{"formula": "Ca2Bi2TeSe3Br2", "sg": "Cm", "xc": "r2SCAN", "electron effective mass [electron masses]": 0.30}
{"formula": "CrMoB", "sg": "P4/nbm", "xc": "HSE06", "calculated band gap [eV]": 0.00}
{"formula": "Mg8SiGe3", "sg": "Pm-3m", "case": "Bi_Ge, 1 out of 6", "xc": "r2SCAN", "lattice constant a [Å]": 6.411, "mean distance from the doped site to its 8 nearest neighbours [Å]": 2.941, "change in volume per atom [%]": 3.054}
{"formula": "Y2ScRh3", "case": "(010) film, about 14 Å thick ({110} on the underlying cubic axes), with Ir for the outermost Rh", "xc": "r2SCAN", "density of states within about 0.2 eV of the Fermi level [states/eV per atom]": 0.514}